Computed values

WNbS2Te2 in No. 8, two-dimensional structure, 2 ML / r2SCAN+D3(BJ)-ATM (remark: doubtful) / work function 5.09 eV
ordered Hf0.75Zr0.25S1.75Te0.25 in No. 6, neutral hydrogen interstitial (H_i), 24-atom simulation cell / r2SCAN / electronic density of states near the Fermi level (within about 0.4 eV) 0.226 states/eV per atom
rock-salt CdSe, lithium-on-cadmium substitution (LiCd), 25% Li doping / PBEsol / electronic density of states near the Fermi level (within about 0.4 eV) 0.566 states/eV per atom
L12 Pt3Fe / v2-sregTM (remark: not the ground state) / electronic density of states near the Fermi level (within about 0.4 eV) 0.982 states/eV per atom / spin polarisation in the vicinity of the Fermi level -37.12 % / highest spin moment of any atom 3.280 Bohr magnetons; vs measured: ordered moment 3.3 μB (Cu3Au type, for Fe, 0 K, saturation moment)
sodium erbium chloride (Na3ErCl6) in No. 14, (010) slab, 7.3 Å thick film / PBEsol / highest spin moment of any atom 2.835 Bohr magnetons
Hf-Pt-Ga compound Hf4PtGa3 in No. 25, neutral gallium vacancy (VGa) (site 3 of 3), pure-element reservoirs, 32-atom supercell / MS-B86bl (remark: doubtful: it includes the strain energy of another functional's geometry) / E_f 2.89 eV
BN in P-6m2 / r2SCAN+rVV10 / a-axis length 2.500 Å; vs measured: a = 2.504, c = 6.661 Å (α, hexagonal)
ordered Mn3Si0.5Ge0.5 in No. 123 / r2SCAN (remark: doubtful: the cells may be in different spin or electronic states, so their differences needn't come from the stated change) / calculated density 7.124 g/cm3 / average nearest-neighbor distance 2.527 Å / mean bond length at the Ge site for 8-fold coordination 2.552 Å / mean bond length at the Si site for 8-fold coordination 2.518 Å
MnSr2TeO6 in No. 87 / PBEsol (remark: not the ground state) / highest spin moment of any atom 4.092 Bohr magnetons
YSc2Te4, (001) film, about 13 Å thick (on the ordered crystal's own axes), with Se for the outermost Te / r2SCAN / work function 4.48 eV
TlCl in Fm-3m, (001) surface, 19.0 Å film / r2SCAN / E_vac − E_CBM 2.48 eV
Ag-Cu compound Ag5Cu in No. 123, (110) slab, 6.0 Å thick film / PBEsol / γ_surf 1.20 J/m^2
InAlPSb in Cc / evGW0@r2SCAN / theoretical VBM–CBM gap 1.73 eV
SrPdZn in Pnma / r2SCAN / Debye temperature from elastic constants 222.5 K
Zn3Hg4Se2Te5 in No. 8, indium-on-mercury substitution (InHg) (site 3 of 4), 1 of 12 replaced / r2SCAN+D3(BJ)-ATM+SOC (remark: doubtful: it includes the strain energy of another functional's geometry) / substitutional energy -0.04 eV
TiGeO4 in P21212, neutral O vacancy (next to 1 Ge and 2 Ti), 24-atom cell, from the pure elements / MACE-MPA-0 (machine-learned potential) / E_f 4.45 eV
rock-salt CaO, gold-on-calcium substitution (AuCa), 1 of 16 replaced / TM / substitutional energy 6.98 eV
GaMn4C2As in No. 187 / HSE06 (remark: doubtful: it includes the strain energy of another functional's geometry) / enthalpy of formation 0.31 eV per atom
ordered Cs1.5Rb1.5Bi in No. 156 / HSE06 (remark: doubtful: it includes the strain energy of another functional's geometry) / enthalpy of formation -0.39 eV per atom
SnHgPb2Te3Se in No. 6 / PET-MAD-S 1.6 (machine-learned potential) / enthalpy of formation -0.37 eV per atom
Sr-Ca-Al compound SrCa2Al, film, in (110) orientation,, around 8 Å in thickness, indices relative to the ordered structure's axes / HSE06 / electronic density of states near the Fermi level (within about 0.2 eV) 0.707 states/eV per atom
potassium lead tin arsenide (K2PbSnAs2) in No. 156, neutral tin on the arsenic site (SnAs) (next to 3 Sn), 24-atom simulation cell / r2SCAN / mean outward NN displacement Δr around the defect 0.091 Å / maximum atomic displacement in the host lattice 0.095 Å
Li2TeI6, neutral lithium on the tellurium site (LiTe) in a sheet, 63-atom simulation cell / WC / M_tot per cell 3 Bohr magnetons / highest spin moment of any atom 0.189 Bohr magnetons
Mn-Al compound MnAl3 in No. 136, (100) slab, 9.3 Å thick film / r2SCAN+rVV10 (remark: doubtful) / work function 3.87 eV
barium rhodium phosphide (BaRh2P2) in No. 139, iron-on-rhodium substitution (FeRh), 1 of 10 replaced / HSE06 / electronic density of states near the Fermi level (within about 0.4 eV) 0.398 states/eV per atom
NaIBr2 in No. 194, (11-20) slab, 9.2 Å thick film / PBEsol / VBM depth below vacuum 5.94 eV
Ti3VC3N in No. 160, phosphorus-on-nitrogen substitution (P_N), 1 of 4 replaced / r2SCAN / substitutional energy 3.74 eV
B1 YN, gold-on-yttrium substitution (AuY), 1 of 16 replaced / r2SCAN / substitutional energy 7.37 eV
ordered In2S1.5Se1.5 in No. 6, two-dimensional structure, 1-layer slab / rVV10 (remark: doubtful) / E_vac − E_CBM 4.86 eV
copper bismuth oxide (Cu2Bi5O12) in No. 12, neutral oxygen vacancy (VO) (next to 2 Bi and 2 Cu), 38-atom simulation cell / HSE06 / electronic density of states near the Fermi level (within about 0.4 eV) 0.039 states/eV per atom / spin polarisation in the vicinity of the Fermi level -34.32 % / M_tot per cell 4 Bohr magnetons / highest spin moment of any atom 1.079 Bohr magnetons
Ga4NP2As in No. 156, (11-20) slab, 7.4 Å thick film / HLE17 / E_vac − E_CBM 4.93 eV
magnesium arsenide (MgAs2) in No. 98, lithium-on-magnesium substitution (LiMg), 1 of 16 replaced / MACE-MPA-0 (machine-learned potential) / substitutional energy -0.12 eV